Simulation summary

BN (F-43m), Mn on B's site, charge 0, spin 2, about D2d symmetry, nucleus: N with 4 B at 1.56 to 1.58 Å, 3.01 Å from the atom with the most spin, mean of 12 alike by HSE06 (remark: the ground state is unsure) -> principal component of A(¹⁴N) with the smallest absolute value -0.01 MHz, principal component of A(¹⁴N) with the second-largest magnitude -0.08 MHz, largest-magnitude principal component of the nitrogen-14 hyperfine interaction 0.60 MHz, core contribution to A_iso(¹⁴N) -0.03 MHz